{"formula": "surface dissociation step CH3N(CH3)CH2CN(CH2)CH3* + * → CH3N(CH3)CH2CN(CH)CH3* + H* on Al/Co-terminated CoAl(110)", "xc": "optB88-vdW//rev-vdW-DF2", "remark": "the same calculation in rev-vdW-DF2 missed its lab check", "activation energy from the adsorbed reactant [eV]": 0.38}
{"formula": "reaction dmbd* → CH3C(CH)C(CH2)CH3* + H* on Ru(0001)", "case": "dmbd: 2,3-dimethylbutadiene", "xc": "optB88-vdW//rev-vdW-DF2", "remark": "the same calculation in rev-vdW-DF2 missed its lab check", "activation energy from the adsorbed reactant [eV]": 0.27, "transition-state energy relative to the gas-phase reactant [eV]": -2.01}
{"formula": "dissociation step *Al(CH3)2F → *Al(CH3)F + *CH3 on the (111) facet of Mo", "xc": "r2SCAN+rVV10//rev-vdW-DF2", "remark": "the same calculation in rev-vdW-DF2 missed its lab check; the saddle has no imaginary mode on a rigid slab", "activation energy from the adsorbed reactant [eV]": 0.49, "transition-state energy relative to the gas-phase reactant [eV]": -3.09}
{"formula": "dissociation of adsorbed CCHCHO into adsorbed CCHCO and H on Ir(111)", "xc": "optB88-vdW//rev-vdW-DF2", "remark": "the same calculation in rev-vdW-DF2 missed its lab check", "activation energy from the adsorbed reactant [eV]": 0.71}
{"formula": "reaction HBr* → Br* + H* on Mo/N-terminated β-Mo2N(001)", "xc": "rev-vdW-DF2", "remark": "this method missed its lab check; the saddle is mainly another motion than the bond's breaking", "activation energy from the adsorbed reactant [eV]": 0.03, "transition-state energy relative to the gas-phase reactant [eV]": -0.53}
{"formula": "the reaction Pt(cyclo[CH2CH2CHCHCH2CHCHCH])(CH3)2* → Pt(CH3)2* + cyclo[CH2CH2CHCHCH2CHCHCH]* on Si-terminated PtSi(011) (axes b < a < c)", "xc": "RPBE//rev-vdW-DF2", "remark": "the saddle is mainly another motion than the bond's breaking", "activation energy from the adsorbed reactant [eV]": 0.98}
{"formula": "SiH3CH3(a) → SiH2CH3(a) + H(a) on the Si-terminated (111) face of NiSi2", "xc": "optB88-vdW//rev-vdW-DF2", "remark": "the same calculation in rev-vdW-DF2 missed its lab check", "activation energy from the adsorbed reactant [eV]": 0.81, "transition-state energy relative to the gas-phase reactant [eV]": 0.47}
{"formula": "surface dissociation step C2H4* + * → CH2CH* + H* on N/Ti-terminated TiN(100)", "xc": "r2SCAN+rVV10//rev-vdW-DF2", "remark": "the same calculation in rev-vdW-DF2 missed its lab check", "activation energy from the adsorbed reactant [eV]": 1.42, "transition-state energy relative to the gas-phase reactant [eV]": 0.88}
{"formula": "Al(CH3)3* dissociation into Al(CH3)2* and CH3* on the Al/Ni-terminated NiAl(110) surface", "xc": "optB88-vdW//rev-vdW-DF2", "remark": "the same calculation in rev-vdW-DF2 missed its lab check", "activation energy from the adsorbed reactant [eV]": 0.21, "transition-state energy relative to the gas-phase reactant [eV]": -0.73}
{"formula": "the reaction Ti(N(CH3)2)3* → Ti(N(CH3)2)2* + N(CH3)2* on Si-terminated C49-TiSi2(021) (axes a < c < b)", "xc": "rev-vdW-DF2", "remark": "this method missed its lab check", "activation energy from the adsorbed reactant [eV]": 0.15}
{"formula": "SiH2F2(a) → SiHF2(a) + H(a) on the Si-terminated (111) face of CoSi2", "xc": "RPBE//rev-vdW-DF2", "remark": "the saddle is mainly another motion than the bond's breaking", "activation energy from the adsorbed reactant [eV]": 0.49, "transition-state energy relative to the gas-phase reactant [eV]": 0.58}
{"formula": "formation of 2 O* from surface-bound O2 on the (111) facet of Rh with an adlayer of 1.3 acetylacetonate ligands per nm²", "case": "1.57 nm² cell, acac: acetylacetonate", "xc": "rev-vdW-DF2", "remark": "this method missed its lab check on clean surfaces' barriers", "activation energy from the adsorbed reactant [eV]": 0.05, "reverse activation barrier from the separately adsorbed products [eV]": 2.70}